Computed values

compound; case; functional; remark; electron barrier [eV]; hole barrier [eV]
Fm-3m GdSb(100) on Ia-3d Y3Al5O12(100); -; r2SCAN+rVV10 with HSE06 band edges; "this method failed a lab check: a barrier's change between two metals on one substrate; 4f levels left out"; 1.84; 4.41
Ca on CdTe(001); -; r2SCAN with HSE06 band edges; "this method failed a lab check: a barrier's change between two contacts on one III–V crystal; this method failed a lab check: a barrier's change between two nitrides or other such compounds on Si or Ge"; -0.37; 1.61
Cu/CdZnTe₂ (110) Schottky junction; -; r2SCAN with HSE06 band edges; "this method failed a lab check: a barrier's change between two contacts on one III–V crystal; this method failed a lab check: a barrier's change between two nitrides or other such compounds on Si or Ge"; 0.50; 0.98
TiGe₂ (111) [Fddd] deposited on Pr₂O₂Te (102) [I4/mmm]; -; r2SCAN+rVV10 with HSE06 band edges; "this method failed a lab check: a barrier's change between two metals on one substrate; 4f levels left out"; 1.35; 0.90
P-3m1 NiTe2(0001) on R-3m KNdTe2(0001); -; r2SCAN+rVV10 with HSE06 band edges; "this method failed a lab check: a barrier's change between two metals on one substrate; 4f levels left out"; 1.77; -0.18
ScNiSi/BP (001) Schottky junction; -; r2SCAN with HSE06 band edges; this method failed its lab check; 1.19; 0.76
Fe in place of Ga at the interface of Pt(110) on β-Ga2O3(100); 1.89×10¹⁴ per cm²; r2SCAN; "a nearly equal site gives another shift; an idealized interface; this method failed its lab check on Si and Ge"; 0.72; 2.30
Ir (111) [Fm3̄m] deposited on GaGeTe (0001) [R3̄m]; -; r2SCAN+rVV10 with HSE06 band edges; this method failed a lab check: a barrier's change between two metals on one substrate; 0.47; 0.34
AuCu/β-Ga₂O₃ (100) Schottky junction; -; r2SCAN with HSE06 band edges; this method failed its lab check; 0.83; 3.36
Mo₅Si₃ (110) [I4/mcm] deposited on CdS (110) [F4̄3m]; -; r2SCAN+rVV10 with HSE06 band edges; this method failed a lab check: a barrier's change between two metals on one substrate; 0.21; 1.90
Mo5Si3 on AlSb(110); -; r2SCAN with HSE06 band edges; this method failed its lab check; 0.94; 0.63
Sn₄As₃/4H-SiC (0001̄) Schottky junction; -; r2SCAN with HSE06 band edges; this method failed its lab check; 1.93; 1.21